PBEsol at r²SCAN's lattice predicts that a B–C defect pair (BSi–CSi) in beta-Si₃N₄ in P6₃/m (charge +1, Cs symmetry) (remark: further local modes may be missing) has a mean separation of the defect's carbon atom from 3 neighbouring nitrogen atoms of 1.391 Å and a mean separation of the defect's boron atom from 4 neighbouring nitrogen atoms of 1.572 Å.